* tetragonal Fe7Al in I4/mmm: PBEsol V/N 11.1 A^3/atom
* trigonal Cs2LiRhF6 in P-3m1, ε_[11-20] = -2%, uniaxial: PBEsol (remark: doubtful) electron effective mass 6.96 m_0
* orthorhombic Nb5Mn in Cmmm: r2SCAN V/N 16.7 A^3/atom
* triclinic C6H8N3O5Re in P-1, P = 6 GPa: DD-r2SCANH calculated bandgap energy 5.16 eV
* tetragonal Y6Fe4AgAu in I4/mmm: HSE06 (remark: doubtful: it relaxed to a cell whose proportions differ from the given one's by over 8%) E_form -0.17 eV atom⁻¹
* V6NiGa in Pm-3: r2SCAN E_form -0.19 eV atom⁻¹
* tetragonal Na2MgBr2Cl2 in I4/mmm: PBEsol calculated Eg (direct) 3.899 eV
* trigonal Rb2NaCoH6 in P-3m1: SevenNet-0 (machine-learned potential) C44 6.33 GPa, isotropic Poisson ratio (VRH) 0.248, vL (polycrystal) 2.725 km s⁻¹, transverse acoustic velocity vT in polycrystalline form 1.577 km s⁻¹, Debye temperature from elastic constants 206.2 K
* trigonal MgP2O6 in P-31m: HSE06 B0 191 GPa
* monoclinic Pd5NiGe4 in Pm, ε_[100] = +0.75%, uniaxial: r2SCAN calculated bandgap energy 0.00 eV
* orthorhombic Cr3Au5 in Cmmm, +1.5% (001) biaxial strain: PET-OMat-S (machine-learned potential) (remark: not the ground state) V/N 17.4 A^3/atom
* tetragonal Pd4Ag2ZnCd in P4/mmm: r2SCAN+SOC E_form -0.31 eV atom⁻¹
* SrBi2Se6 in P-31m: r2SCAN V/N 31.8 A^3/atom
* K2SnF6 in P-31m: PBEsol V/N 17.8 A^3/atom
* rhombohedral KTlPb2Br6 in R3: HSE06 unit-cell edge length a 8.090 Å, c-axis lattice parameter 20.77 Å, ρ_calc 4.813 g/cm^3, average nearest-neighbor distance 3.097 Å
* trigonal Ti2VSSe5 in P3m1: OFR2 magnetization M 0.12 μB per atom